Compound; Space group; Method; Result
CoRhAs; P4/nmm; r2SCAN; resistivity–mean free path product along the worst axis 31.3 ×10⁻¹⁶ Ω m²
Ba2AgZn4Ga3; P-4m2; r2SCAN; resistivity–mean free path product along the worst axis 33.5 ×10⁻¹⁶ Ω m²
Ni₅Rh₆Pt; Cmmm; r2SCAN; "resistivity–mean free path product along the worst axis 6.72 ×10⁻¹⁶ Ω m²; spin polarisation of the current 1 %"
NdPd₂O₄; I4₁/a; r2SCAN; resistivity–mean free path product along the worst axis 176 ×10⁻¹⁶ Ω m²
Mg₄Pd₃Ag; R3̄m; r2SCAN; resistivity–mean free path product along the worst axis 9.67 ×10⁻¹⁶ Ω m²
AlP₃; R3̄m; r2SCAN; resistivity–mean free path product along the worst axis 208 ×10⁻¹⁶ Ω m²
Ti₂VAu; Ama2; r2SCAN; resistivity–mean free path product along the worst axis 41.8 ×10⁻¹⁶ Ω m²
Sc₆Pd₅Bi; Immm; r2SCAN; resistivity–mean free path product along the worst axis 19.7 ×10⁻¹⁶ Ω m²
Ni₂IrZn; Cm; r2SCAN; resistivity–mean free path product along the worst axis 19.3 ×10⁻¹⁶ Ω m²
TbNiBC; P4/nmm; r2SCAN; resistivity–mean free path product along the worst axis 26.3 ×10⁻¹⁶ Ω m²
Sr₂Pd₉Al₁₆; Immm; r2SCAN; resistivity–mean free path product along the worst axis 50.2 ×10⁻¹⁶ Ω m²
PdPt₇Ge₂Bi₂; I4/mmm; r2SCAN; resistivity–mean free path product along the worst axis 53.4 ×10⁻¹⁶ Ω m²